formula  symmetry  case  theory  remark  result
α-AlF3(11-20)  -  ligand transfer F* + SiCl2(CH3)2 → Cl* + SiFCl(CH3)2, which hands Cl to a top Al atom (originally bonded to 5 F), 1.39 nm² cell  transition-state theory on HSE06-D3(BJ)//r2SCAN+rVV10  r2SCAN+rVV10 missed its lab check on barriers; the products lie above the transition state  log10 of the rate of crossing the barrier in s⁻¹ (from the gas at 1 Torr, per free site, 250 °C) 3.7; log10 of the rate of crossing the barrier in s⁻¹ (from the gas at 1 Torr, per free site, 350 °C) 3.0; log10 of the rate constant of crossing the barrier in s⁻¹ (from the adsorbed state, 150 °C) 5.5; log10 of the rate constant of crossing the barrier in s⁻¹ (from the adsorbed state, 250 °C) 6.7; log10 of the rate constant of crossing the barrier in s⁻¹ (from the adsorbed state, 350 °C) 7.6
adsorbate-free Si(001)-(2×1) strained biaxially by +3.0% in the surface plane  -  reaction C (second layer) + Si (top layer) → C (top layer) + Si (second layer) (direct exchange between the top two layers; the two bonded atoms swap places directly, with no adatom or vacancy to help), 2.51 nm² slab cell  RPBE//r2SCAN+rVV10  not checked against measurements; a bare dimer is flat rather than buckled in some state; on this stretched face a flat dimer may be lower; the reference surface relaxed to a lower form; the surface rearranged as it relaxed  reaction energy -0.46 eV
θ-Al2O3  #12  nitrogen-vacancy pair (N_O–V_Al), charge +1, spin 1/2, on the Al site with 4 O at a mean 1.77 Å and the O site with 3 Al at a mean 1.83 Å, about C1 symmetry, nucleus: O with 4 Al at 1.87 to 2.00 Å, 2.34 Å from the atom with the most spin  HSE06  -  principal ¹⁷O hyperfine value (smallest in size) -6.87 MHz; principal ¹⁷O hyperfine value (middle in size) -6.99 MHz; principal ¹⁷O hyperfine value (largest in size) -20.1 MHz; core-polarization part of the isotropic ¹⁷O hyperfine coupling 3.10 MHz
amorphous HfO2 with 6.7 OH per nm²  -  Cl atom (bonded to Hf of the surface) of reacted SiH3Cl (split into SiH3 (on O) and Cl (on Hf)), coverage 0.84 per nm²  PBEsol ΔSCF on r2SCAN+rVV10 geometries  its lab check passed, but had no case like this; one small patch, and a learned potential made the glass; other products may be lower  core-level Cl 2p3/2 binding energy (from the vacuum level of the adsorbate-free surface, calibrated to one measured line) 202.83 eV
In-Ga-Zn oxide (amorphous, 2:3:1 metal atomic ratio)  -  O atom (neighbours Ga at 1.81 Å (which has 4 O), Ga at 1.85 Å (3 O), In at 2.24 Å (6 O); 3.26 Å from the defect) at an O vacancy (charge 0; the missing O was bonded to 1 In and 2 Ga; nearest metals Ga at 1.7 Å, Ga at 1.8 Å, In at 2.6 Å, In at 3.2 Å and Zn at 3.5 Å)  HSE06 ΔSCF on r2SCAN geometries  not checked against measurements; a learned potential made the glass  core-level O 1s binding-energy shift (relative to its element's mean in the defect-free film) -0.27 eV
Ru2Al3  I4/mmm  Os migration by the vacancy mechanism, on Ru's site, paired with a vacancy of Ru  r2SCAN  -  Bader charge of Os (at the transition state) -3.42 e; magnetic moment of Os (at the transition state) 0 μB; relaxation volume (at the transition state) 4.0 Å³; shortest Os-Al distance (at the transition state) 2.52 Å; shortest Os-Ru distance (at the transition state) 2.64 Å
clean (10-10) surface of GaN  -  Ga atom (bonded to 3 C, and to N of the surface) of intact adsorbed GaMe3, surface concentration Γ = 1.01 nm⁻²  r2SCAN ΔSCF on r2SCAN+rVV10 geometries  its lab check passed, but had no case like this; its calibration, in a metal, may not carry over; at best metastable, as a reacted form is lower  core-level Ga 2p3/2 binding energy (from the vacuum level of the adsorbate-free surface, calibrated to one measured line) 1120.89 eV
gas-phase dissociation NbF5(PMe3)⁻ → NbF4(PMe3)⁻ + F  -  -  ωB97M-V//ωB97X-D3(BJ)  not checked against measurements  dissociation energy at 0 K 5.84 eV
clean InN(10-10)  -  reaction N2H4(g) → N2H3* + H* (dissociative adsorption; N2H3 goes to the In atom and H to the N atom) at two bonded surface atoms (bare In and bare N), 1.61 nm² cell  transition-state theory on HSE06-D3(BJ)//r2SCAN+rVV10  r2SCAN+rVV10 missed its lab check on barriers  log10 of the rate constant of crossing the barrier in s⁻¹ (from the adsorbed state, 400 °C) 9.2; log10 of the rate constant of crossing the barrier in s⁻¹ (from the adsorbed state, 550 °C) 9.9; log10 of the rate constant of crossing the barrier in s⁻¹ (from the adsorbed state, 700 °C) 10.5
Ba1 O3 Sn1  #221  cubic perovskite, ideal tensile test along [111], cell free to relax under zero stress in the other components  RPBE  -  true tensile stress (at 1% tensile strain) 2.02 GPa; true tensile stress (at 2.5% tensile strain) 4.81 GPa; true tensile stress (at 5% tensile strain) 9.15 GPa; true tensile stress (at 7.5% tensile strain) 13.0 GPa; true tensile stress (at 10% tensile strain) 16.4 GPa
isolated Ga adatom on Cl-terminated Si(100)-(2×1) (one Cl per dimer atom)  -  -  transition-state theory on r2SCAN+rVV10  this method missed its lab check on barriers; may depend on the cell and k-mesh  rate per path of hopping in the easiest direction (25 °C) 180000 s⁻¹; rate per path of hopping in the easiest direction (100 °C) 4e+06 s⁻¹; rate per path of hopping in the easiest direction (250 °C) 1.4e+08 s⁻¹; rate per path of hopping in the easiest direction (400 °C) 9.7e+08 s⁻¹
SiH2I2* → SiHI2* + H* on Si-terminated C54-TiSi2(111) with preadsorbed CH3CH(CH3)O at 4.4 nm⁻²  -  simulation cell of 1.36 nm² in the surface plane  harmonic transition-state theory on RPBE//rev-vdW-DF2  the surface itself rearranges; the layer rearranges into a higher form than its reference, and a lower one may exist; the layer has a lower arrangement that the search missed; counts from the reactant's rearranged layer; the top may be too high, as its layer is in a higher form than the reactant's; the search may have missed a lower arrangement of the layer  log10 of the backward rate constant in s⁻¹ (300 °C, per site at unit coverages) 3.2